{"formula": "Sc4Rh7Ge6", "sg": "Im-3m", "xc": "rev-vdW-DF2", "density of states within about 0.4 eV of the Fermi energy [states/eV per atom]": 0.446}